Task: estimate the optB88-vdW result for the H_{N} defect (next to 2 W and 3 Zr) in ZrWN2 (zirconium tungsten nitride) [P-6m2] (1 in 16).
Answer: density of states N(E) averaged over approximately E_F ± 0.4 eV 0.362 states/eV per atom

Task: estimate the DFT-HSE06 result for the V_{Cu}[0] defect (site 1 of 5) in Ag-Cu compound AgCu7 [P2/m] (32-atom cell).
Answer: density of states N(E) averaged over approximately E_F ± 0.4 eV 0.219 states/eV per atom

Q: What does DFT-r2SCAN give for Al2Ga6N7P [P3m1]?
A: The unit cell dimension a is 3.234 Å and the lattice parameter c is 21.35 Å.

Q: What does HSE12s give for a (10-10) slab of La-Pd-Al compound La2Pd6Al [P-3m1] (19.8 Å film)?
A: The density of states N(E) averaged over approximately E_F ± 0.2 eV is 0.294 states/eV per atom.

Task: estimate the HSE06+D3 result for an atomically thin sheet of CaBi2S4 (calcium bismuth sulfide) [R-3m] (1 layer).
Answer: IP 7.00 eV

Q: What does HISS give for the (11-20) surface of NaGeBiTe3 [P3m1] (8.6 Å film)?
A: The electron affinity (EA) is 3.46 eV.

Q: What does DFT-HSE06 give for the (110) surface of In2BiO5 [C2/c] (10.0 Å film) (remark: doubtful: the cells may differ in a second way, such as a distortion that only some of them made, so their differences needn't come from the stated change)?
A: The IP is 7.38 eV.

Q: What does DFT-r2SCAN give for a neutral Sc vacancy (8-fold site) in Sc3HfCo4 [Pmmm] (32-atom cell)?
A: The density of states N(E) averaged over approximately E_F ± 0.4 eV is 0.594 states/eV per atom, the spin polarization P close to the Fermi level is -20.04 %, the total magnetization of the cell is 5.366 Bohr magnetons and the largest local spin magnetic moment μ_spin is 1.120 Bohr magnetons.

Task: estimate the PBEsol+DMFT result for the V_{Fe}[0] defect (site 2 of 4) in Th2Zn17-type Fe17Y2N3 (44-atom cell).
Answer: largest local d moment surviving at long times in the paramagnet 2.162 Bohr magnetons and largest instantaneous d-shell magnetic moment 2.579 Bohr magnetons

Q: What does DFT-r2SCAN give for the (101) surface of WSi [P4/nmm] (11.0 Å film)?
A: The surface energy is 2.71 J/m2.

Q: What does DFT-r2SCAN give for the V_{O}[0] defect (2-fold site) in FeNaGe2O6 [C2/c] (40-atom cell, from the pure elements) (remark: not the ground state)?
A: The E_form is 3.54 eV.

Task: estimate the ωB97X result for Pb4Rh4TiHf3Li4 [P-43m].
Answer: computed energy gap 5.44 eV

Q: What does DFT-r2SCAN give for the V_{Si}[0] defect in Ba2SiS4 [P21/m] (28-atom cell, from the pure elements)?
A: The E_form is 4.90 eV.

Q: What does HSEsol give for a (10-10) slab of Y-Mn-Ga compound Y2MnGa3 [P63/mmc] (9.5 Å film) (remark: doubtful: it includes the strain energy of another functional's geometry)?
A: The surface energy is 1.26 J/m2.

Q: What does PBEsol+DMFT give for the H_{i}[0] defect in InCrGaF6 (indium chromium gallium fluoride) [C2] (27-atom cell)?
A: The largest local d moment surviving at long times in the paramagnet is 3.938 Bohr magnetons and the largest instantaneous d-shell magnetic moment is 3.965 Bohr magnetons.

Q: What does r²SCAN+rVV10 give for the Si_{Ga} defect in RuCoGaGe (ruthenium cobalt gallium germanide) [F-43m] (1 in 8)?
A: The substitution energy is -0.06 eV.